disordered RuO2 layer on Ru(0001), with 3.8 OH per nm² (a model of ruthenium's native oxide), reaction AlMe2(OiPr) → AlMe(OiPr)* + Me* (AlMe2(OiPr) = isopropoxodimethylaluminium), surface cell area 1.57 nm²; optB88-vdW//r²SCAN+rVV10 (remark: r2SCAN+rVV10 missed its lab check on barriers; a higher saddle may lie on the way; a lower, reacted state exists; a structure isn't fully relaxed; its electronic state is in doubt; one patch of a glass that a learned potential made; the adsorbed molecule has a nearly broken bond; the reference surface relaxed to a lower form); activation barrier from the adsorbed state 0.08 eV
pristine TiN(100), tris(methylcyclopentadienyl)yttrium adsorbed on a full inhibitor layer of aniline (bound by aniline → C6H6N* + ½ H2; 4.5 per nm²), surface cell area 1.78 nm²; optB88-vdW//r²SCAN+rVV10 (remark: not checked against measurements); non-dissociative adsorption energy (negative if bound) -0.76 eV
hydroxylated ZrO2(-111) in the monoclinic phase, with 4.5 bridging OH/nm², HfCl4 adsorbed on a full inhibitor layer of acetic acid (bound by AcOH + OH* → C2H3O2* + H2O; 4.5 per nm²), less one molecule per cell,, 1.33 nm² supercell, gas pressure 10 Pa; transition-state theory on optB88-vdW//r²SCAN+rVV10 (remark: not checked against measurements; with estimated vibrations); log10 of the equilibrium site occupancy (fraction of sites) by the intact molecule at 250 °C, neglecting reactions 0.0
β-Si3N4(0001) with 6.0 OH and 6.0 NH per nm², carrying the product of O-H* + Mo(MeCp)(CO)2(NO) → O-Mo(CO)2(NO)* + MeCpH, H2 adsorbed, surface cell area 1.50 nm²; optB88-vdW//r²SCAN+rVV10 (remark: not checked against measurements; the precursor's own reaction is doubtful; the slab has a lower form); non-dissociative adsorption energy (negative if bound) -0.20 eV
amorphous Al2O3 with 7.2×10¹⁴ OH/cm², bis(2,4-dimethylpentadienyl)ruthenium adsorbed, 2.22 nm² supercell, gas pressure 10 Pa; transition-state theory on ωB97M-V//r²SCAN+rVV10 (remark: not checked against measurements; one patch of a glass that a learned potential made; the slab has a lower form); log10 of the equilibrium site occupancy (fraction of sites) by the intact molecule at 250 °C, neglecting reactions -3.0
bare C54-TiSi2(001), reaction MoCl5 → MoCl4* + Cl* at a full inhibitor layer of bis(dimethylamino)dimethylsilane (bound by SiMe2(NMe2)2 → SiC4H12N* + C2H6N*; 1.3 per nm²), less one molecule per cell,, 1.57 nm² cell; optB88-vdW//r²SCAN+rVV10 (remark: not checked against measurements; its electronic state is in doubt; the slab has a lower form); saddle-point energy relative to the isolated reactants -7.32 eV; activation barrier from the adsorbed state 0.08 eV; transition-state energy difference between the inhibited and uninhibited surfaces (inhibited − uninhibited, each at its best site) -0.52 eV; energy of the adsorbed products relative to the separated reactants -7.62 eV
Cu2O(100) with 5.6 bridging OH per nm² (a model of copper's native oxide), carrying the product of O-H* + CoCp2 → O-Co(C5H5)* + CpH, reaction Co(C5H5)* + H2 → CoH* + CpH, 1.43 nm² supercell, gas pressure 10 Pa; transition-state theory on r²SCAN+rVV10 (remark: not checked against measurements; a spin crossing wasn't calculated; the precursor's own reaction is doubtful); log10 of the back-reaction rate constant in s⁻¹ at 250 °C 10.0; log10 of the reactive uptake coefficient at 250 °C -14.3
clean W(110) surface, reaction C3H7O* → C3H7* + O* at a full inhibitor layer of isopropanol (bound by iPrOH → C3H7O* + ½ H2; 4.0 per nm²), surface cell area 1.48 nm²; transition-state theory on optB88-vdW//r²SCAN+rVV10 (remark: r2SCAN+rVV10 missed its lab check on layers' densities and losses; a higher saddle may lie on the way; an unconfirmed saddle; an upper limit; its electronic state is in doubt; the products may lie far above their lowest places; with estimated vibrations); log10 of the back-reaction rate constant in s⁻¹ at 250 °C 1.1
amorphous HfO2 with 6.7×10¹⁴ OH/cm², tetrakis(dimethylamido)hafnium adsorbed on a full inhibitor layer of isopropanol (bound by iPrOH + OH* → C3H7O* + H2O; 5.0 per nm²), less one molecule per cell,, 1.19 nm² supercell, gas pressure 10 Pa; transition-state theory on rev-vdW-DF2//r²SCAN+rVV10 (remark: not checked against measurements; one patch of a glass that a learned potential made; with estimated vibrations); log10 of the equilibrium site occupancy (fraction of sites) by the intact molecule at 250 °C, neglecting reactions -10.1
clean Ru(0001) surface, reaction Ru(acac)2(CO)2 → Ru(acac)2(CO)* + CO* (Ru(acac)2(CO)2 = bis(acetylacetonato)dicarbonylruthenium) at a full inhibitor layer of acetylacetone (enol) (bound by Hacac → C5H7O2* + ½ H2; 2.5 per nm²), less one molecule per cell,, surface cell area 1.57 nm²; r²SCAN+rVV10 (remark: not checked against measurements); saddle-point energy relative to the isolated reactants -1.57 eV; activation barrier from the adsorbed state 0.41 eV; transition-state energy difference between the inhibited and uninhibited surfaces (inhibited − uninhibited, each at its best site) 2.25 eV; energy of the adsorbed products relative to the separated reactants -1.70 eV
amorphous SiO2 with 4.1 OH per nm² after the reaction O-H* + CoCp2 → O-Co(C5H5)* + CpH, H2 adsorbed, 1.45 nm² supercell, gas pressure 10 Pa; transition-state theory on optB88-vdW//r²SCAN+rVV10 (remark: not checked against measurements; one patch of a glass that a learned potential made; the precursor's own reaction is doubtful; the slab has a lower form); log10 of the equilibrium site occupancy (fraction of sites) by the intact molecule at 250 °C, neglecting reactions -3.7
bare Cu(111), reaction CoCp(CO)2 → Co(CO)2* + C5H5* (CoCp(CO)2 = dicarbonyl(cyclopentadienyl)cobalt) at a full inhibitor layer of aniline (bound by aniline → C6H6N* + ½ H2; 5.4 per nm²), 1.48 nm² cell, gas at 10 Pa; transition-state theory on r²SCAN+rVV10 (remark: not checked against measurements; a surface atom is drawn up, over an unknown barrier; from a constrained structure, not a true saddle; its electronic state is in doubt; with estimated vibrations); Arrhenius activation energy of the surface reaction starting from the adsorbed state at 250 °C 3.26 eV; base-10 logarithm of the Arrhenius A factor for reaction from the adsorbed precursor state in s⁻¹ at 250 °C 12.6; log10 of the forward rate constant from the adsorbed state (s⁻¹) at 250 °C -18.8; log10 of the reactive uptake coefficient at 250 °C -33.1
hydroxylated hexagonal La2O3(0001), with 10.0 OH per nm², reaction MoCl5 → MoCl4* + Cl*, 1.20 nm² cell; HSE06-D3(BJ)//r²SCAN+rVV10 (remark: r2SCAN+rVV10 missed its lab check on barriers; a higher saddle may lie on the way; a lower path may exist; other bonds change too; the slab has a lower form; the surface has many forms, and lower ones may exist); saddle-point energy relative to the isolated reactants -4.62 eV
native oxide of tungsten, modeled as amorphous WO3 with 4.1 OH per nm², MoCl5 adsorbed on a full inhibitor layer of acetic acid (bound by AcOH + OH* → C2H3O2* + H2O; 3.4 per nm²), less one molecule per cell,, surface cell area 1.46 nm²; transition-state theory on HSE06-D3(BJ)//r²SCAN+rVV10 (remark: not checked against measurements; one patch of a glass that a learned potential made; with estimated vibrations); Arrhenius Ea for molecular desorption at 400 °C 1.15 eV; log10[k_des,mol (s⁻¹)] at 250 °C 6.4; log10[k_des,mol (s⁻¹)] at 400 °C 8.9; log10[k_des,mol (s⁻¹)] at 550 °C 10.5
bare Mo(110), reaction C7H15F3NSi* → CH2* + C6H13F3NSi* at a full inhibitor layer of (dimethylamino)dimethyl(3,3,3-trifluoropropyl)silane (bound by SiMe2(C2H4CF3)(NMe2) → SiC7H15NF3* + ½ H2; 2.0 per nm²), 1.54 nm² cell; transition-state theory on r²SCAN+rVV10 (remark: this method missed its lab check on layers' densities and losses; the products may lie far above their lowest places; the reference surface relaxed to a lower form; with estimated vibrations); log10 of the back-reaction rate constant in s⁻¹ at 250 °C 6.5
amorphous InGaZnO4 with 6.9 OH per nm², (1-ethyl-1,4-cyclohexadiene)(ethylbenzene)ruthenium adsorbed, 1.16 nm² cell, gas at 10 Pa; transition-state theory on optB88-vdW//r²SCAN+rVV10 (remark: not checked against measurements; crowded by its periodic images; one patch of a glass that a learned potential made; the slab has a lower form); log10 of the equilibrium site occupancy (fraction of sites) by the intact molecule at 250 °C, neglecting reactions -2.1
pristine TiC(100), MoOCl4 adsorbed, surface cell area 1.21 nm²; r²SCAN+rVV10; d(Mo_ads–C_surf), shortest 2.06 angstrom; d(Cl_ads–Ti_surf), shortest 2.42 angstrom; d(O_ads–Ti_surf), shortest 2.07 angstrom; maximum relative elongation of the molecule's Mo–Cl bonds on adsorption 14 %; net QTAIM (Bader) charge of the adsorbed species -1.00 e
clean Ru(0001) vs. hydroxylated m-ZrO2(-111) with 4.5 bridging OH/nm², initial uptake of tris(acetylacetonato)ruthenium with no inhibitor, precursor supplied at 10 Pa; transition-state theory on r²SCAN+rVV10 (no better than guessing on published processes) (remark: this method missed its lab check on sticking probabilities; first steps on ideal surfaces, not a film's selectivity; the limits are for a further step that takes 1 s or no time; this approach missed its lab check on selectivity; uptake on Ru(0001) may be too high; uptake on ZrO2 may be too high); lower limit of the common logarithm of the Ru(0001)-to-ZrO2 uptake-rate ratio at 150 °C 0.6; lower limit of the common logarithm of the Ru(0001)-to-ZrO2 uptake-rate ratio at 250 °C 2.1; lower limit of the common logarithm of the Ru(0001)-to-ZrO2 uptake-rate ratio at 350 °C 3.2; upper limit of log10 of the uptake rate on Ru(0001) over that on ZrO2 at 150 °C 3.0; upper limit of log10 of the uptake rate on Ru(0001) over that on ZrO2 at 250 °C 4.1; upper limit of log10 of the uptake rate on Ru(0001) over that on ZrO2 at 350 °C 4.7
a-Ta2O5 (4.7 OH/nm²) bearing O-MoH(C5H5)2* formed by O-H* + Cp2MoH2 → O-MoH(C5H5)2* + H2, reaction MoH(C5H5)2* + H2 → MoH2(C5H5)2* + H* (with that H on an atom that held the fragment, and then MoC10H12 leaves to the gas), surface cell area 1.27 nm²; ωB97M-V//r²SCAN+rVV10 (remark: not checked against measurements; one patch of a glass that a learned potential made; the precursor's own reaction is doubtful; the slab has a lower form); energy of the adsorbed products relative to the separated reactants -0.33 eV; reaction energy between isolated reactants and isolated products 1.10 eV; product desorption energy 1.43 eV
Si(100)-(2×1), with one NH2 and one H on each dimer, and every NH2 on the same side of the row, reaction [C4H9S]* + Hf(NMe2)4 → NMe2* + [C4H9S]Hf(NMe2)3 (Hf(NMe2)4 = tetrakis(dimethylamido)hafnium) at a full inhibitor layer of butanethiol (bound by BuSH + NH2* → C4H9S* + NH3; 3.4 per nm²), 1.18 nm² cell; rev-vdW-DF2//r²SCAN+rVV10 (remark: not checked against measurements); saddle-point energy relative to the isolated reactants 1.62 eV; activation barrier from the adsorbed state 2.22 eV; energy of the adsorbed products relative to the separated reactants -0.89 eV; reaction energy between isolated reactants and isolated products 0.03 eV
bare cubic TaN(100), distorted, reaction Ta(NMe2)5 → Ta(NMe2)4* + NMe2* (Ta(NMe2)5 = pentakis(dimethylamido)tantalum), 1.54 nm² cell, gas at 10 Pa; transition-state theory on optB88-vdW//r²SCAN+rVV10 (remark: r2SCAN+rVV10 missed its lab check on sticking probabilities; a higher saddle may lie on the way; a structure isn't fully relaxed; its electronic state is in doubt; the ideal slab's distortion is peculiar to this cell; the saddle covers only part of the step; the saddle may be that of another motion); log10 of the back-reaction rate constant in s⁻¹ at 250 °C -10.6; log10 of the reactive uptake coefficient at 250 °C 0.0